DFT results

We ran DFT (PBEsol) on atomic oxygen adsorbed on the (111) surface of cobalt (Fm-3m, No. 225) (stepped (332) slab, no reconstruction, step type: B (close-packed, triangular microfacet), terrace width: 11.3 Å, coverage: 1 O per 7.3 Å of step, site: step, bonded neighbors: 1 edge Co) and found that its O site moment, m(O) is 0.3 μB.